DFT results

compound; space group; case; theory; CBM depth below vacuum [eV]
LiSi2B(1 0 1) surface; P42/nmc; Li termination above 2 Si, from the bulk band edges; r²SCAN; 2.66
CuBi2O4(1 1 0) surface; P4/ncc; half a plane of Bi termination above 2 O, from the bulk band edges; HSE; 1.67
Al2MnSe3S(0 0 1) surface; P1; half a plane of Al termination above 2 Se, from the bulk band edges; HSE; 4.35
In2Si2O7(1 1 0) surface; C2/m; 2 O termination above In, from the bulk band edges; r²SCAN; 4.21